DFT results

formula & symmetry & system & theory & remark & result & expt. \\
\hline
Ge2N2O & #36 & uniaxial [010] strain of -2% & GGA-PBEsol & - & lowest optical phonon at the zone centre (negative if imaginary) 136.5 cm⁻¹; mean electronic relative permittivity 4.127; long-wavelength refractive index (mean over directions) 2.031 & Ge2N2O (phase not stated): refractive index 1.8 (film, GeO2 layer nitrided by long ammonia anneal) \\
Ca3Mo2O7 & #139 & at the lattice parameters of Ca3Mn2O7 & DFT-LDA & - & density of states within about 0.4 eV of the Fermi level 0.335 states/eV per atom & - \\
InGa4P2As3 & #44 & - & PET-MAD-S 1.6 (machine-learned potential) & without LO-TO splitting & highest zone-center phonon 354 cm⁻¹ & - \\
Sc3O & #193 & - & HSE & without LO-TO splitting & highest zone-center phonon 546 cm⁻¹ & - \\
CoPd3Ni4 & #123 & - & SevenNet-l3i5 (machine-learned potential) & - & bulk modulus 191 GPa & - \\
Y2S2Te & I4/mmm & - & HSE & - & calculated smallest direct gap 1.747 eV & - \\
InB3N2As2 & #25 & - & HSE06+D3 & - & density 4.343 g/cm³; mean distance to the nearest neighbour 1.756 Å; lattice constant a 3.170 Å; lattice constant b 6.969 Å; lattice constant c 5.628 Å; mean distance from the In site to its 3 nearest neighbours 2.094 Å & - \\
Zn5S3Se2 & #160 & uniaxial [0001] strain of -1.5% & r²SCANh & - & calculated smallest direct gap 2.743 eV & - \\
MgYAg2 & #194 & - & MACE-MPA-0 (machine-learned potential) & without LO-TO splitting & highest zone-center phonon 214 cm⁻¹ & - \\
ZrTiTa2N4 & #25 & - & PET-OMAD-S (machine-learned potential) & without LO-TO splitting & highest zone-center phonon 690 cm⁻¹ & - \\
Co3AgNi4 & #123 & at the lattice parameters of Co3CuNi4 & r²SCAN & - & magnetic moment 1.00 μB per atom & - \\
NbIrCo2 & #38 & uniaxial [010] strain of +2% & optB88-vdW & - & calculated band gap 0.00 eV & - \\